DFT results

Hf4Bi5Sb3 in Fmm2 by r²SCAN → Bi–neighbour distance averaged over the 5 closest atoms 3.095 Å